Simulation summary

| Crystal | Space group | Theory | 5s orbital population per Sb atom (occupied states) | Centre of gravity of the occupied Sb 5s states with respect to the Fermi energy [eV] | 5p orbital population per Sb atom (occupied states) | Centre of gravity of the occupied Sb 5p states with respect to the Fermi energy [eV] |
|---|---|---|---|---|---|---|
| Mg<sub>2</sub>Sb | I4/mmm | r2SCAN | 1.8 | -9.81 | 4.8 | -3.09 |